{"compound": "Pt3TaSc2", "space_group": "Immm", "method": "HSE06", "density of states within about 0.2 eV of the Fermi level [states/eV per atom]": 0.321}